Crystal & System & Functional & Remark & Infrared (IR) absorption intensity lost per simulation cell, as for one line of the same height [km/mol] \\
\hline
SiO$_{2}$ (amorphous, surface OH: 4.1 nm⁻²) & loss peak (mostly the symmetric C-H stretch of CH3 bonded to N) in the infrared difference spectrum (after less before, reacting groups only, field normal to the surface, 20 cm-1 line width) of the step O-H* + (O)2Hf(NEtMe)2* → (O)3Hf(NEtMe)* + HNEtMe (earlier: Hf(NEtMe)4 binds at O-H and loses NEtMe as HNEtMe, then the grafted group loses NEtMe as HNEtMe to another O-H), 1.5 nm² cell & r2SCAN+rVV10 & not checked against measurements; one small patch, and a learned potential made the glass; the product may have lower forms & 120 \\